Calculated properties

Calculations on the (100) WRu3 surface (I4/mmm, #139) (thickness t = 7.6 Å) with PBEsol yield a density of states within about 0.2 eV of the Fermi energy of 1.072 states/eV per atom.
With r²SCAN+rVV10, we obtain for silicon-site aluminum (Al(Si)) in CaMnRuSi2 (I-4m2, #119) (1 out of 10) (remark: doubtful: it includes the strain energy of another functional's geometry) a substitutional energy of 1.2 eV.